First-principles data

Q: What does DFT-r2SCAN give for C3 Ge2 Si3 Sn4 (space group P1, No. 1)?
A: The mean nearest-neighbour distance of Sn is 2.270 angstrom.